Simulation summary

## SiOCH, modeled as methylated amorphous SiO2 with 2.8 Si-CH3 and 1.4 OH per nm², reaction O-[C4H12NSi]* + MoO2Cl2 → O-MoOCl2(O[C4H12NSi])* at a full inhibitor layer of bis(dimethylamino)dimethylsilane (bound by SiMe2(NMe2)2 + H* → SiC4H12N* + C2H7N; 0.7 per nm²), cell footprint 1.45 nm², gas pressure set to 10 Pa
transition-state theory on optB88-vdW//r2SCAN+rVV10 results
remark: not checked against measurements; from a constrained structure, not a true saddle; one patch of a glass that a learned potential made; the slab may have a lower form; with estimated vibrations
log10 of the rate constant of the reaction from the adsorbed state in s⁻¹ (400 °C): -0.6

## non-crystalline Si3N4 with 4.3 surface NH2 and 4.3 surface NH per square nanometer, reaction Ru(chd)(CO)3 → RuC9H8O3(NH2)* (in which the surface's Si-N bond parts, with what it took from the surface in brackets; Ru(chd)(CO)3 = tricarbonyl(1,3-cyclohexadiene)ruthenium), cell footprint 1.16 nm², gas pressure set to 10 Pa
transition-state theory on HSE06-D3(BJ)//r2SCAN+rVV10 results
remark: r2SCAN+rVV10 missed its lab check on sticking probabilities; its edge-sharing tetrahedra may be unusually reactive; one patch of a glass that a learned potential made; the slab has a lower form; with estimated vibrations
log10 of the rate constant of the reaction from the adsorbed state in s⁻¹ (250 °C): -5.4

## amorphous Al2O3 with 7.2 OH per nm², reaction [C6H5O]* + MoO2Cl2 → Cl* + [C6H5O]MoO2Cl at a full inhibitor layer of phenol (bound by phenol + OH* → C6H5O* + H2O; 3.6 per nm²), less one molecule per cell,, 1.11 nm² cell, gas at 10 Pa
transition-state theory on HSE06-D3(BJ)//r2SCAN+rVV10 results
remark: not checked against measurements; from a constrained structure, not a true saddle; one patch of a glass that a learned potential made; the slab has a lower form; the top may be a constrained point on the way into the layer; with estimated vibrations
log10 of the rate constant of the reaction from the adsorbed state in s⁻¹ (400 °C): 5.5

## pristine Ru(0001), reaction MoCl5 → MoCl4* + Cl* at a full inhibitor layer of aniline (bound by aniline → C6H6N* + ½ H2; 1.9 per nm²), cell footprint 1.57 nm², gas pressure set to 10 Pa
transition-state theory on rev-vdW-DF2//r2SCAN+rVV10 results
remark: not checked against measurements; an unconfirmed saddle; its electronic state is in doubt; the inhibitors move aside, over an unknown barrier; with estimated vibrations
log10 of the rate constant of the reaction from the adsorbed state in s⁻¹ (400 °C): 12.4

## pristine W(110), reaction [C4H10O3P]H* + Ru(EtCp)2 → [C4H10O3P]Ru(EtCp)* + EtCpH (Ru(EtCp)2 = bis(ethylcyclopentadienyl)ruthenium) at a full inhibitor layer of butylphosphonic acid (bound by BuPO3H2 → PC4H10O3* + ½ H2; 5.4 per nm²), cell footprint 1.48 nm², gas pressure set to 10 Pa
transition-state theory on optB88-vdW//r2SCAN+rVV10 results
remark: not checked against measurements; from a constrained structure, not a true saddle; with estimated vibrations
log10 of the rate constant of the reaction from the adsorbed state in s⁻¹ (250 °C): -53.2

## amorphous HfO2 with 6.7 OH per nm², reaction [CH3O3S]* + HfCl4 → Cl* + [CH3O3S]HfCl3* at a full inhibitor layer of methanesulfonic acid (bound by MeSO3H + OH* → CH3SO3* + H2O; 4.2 per nm²), less one molecule per cell,, 1.19 nm² cell, gas at 10 Pa
transition-state theory on HSE06-D3(BJ)//r2SCAN+rVV10 results
remark: not checked against measurements; one patch of a glass that a learned potential made; other bonds change too; the reference layer relaxed to a lower form; with estimated vibrations
log10 of the rate constant of the reaction from the adsorbed state in s⁻¹ (250 °C): 5.4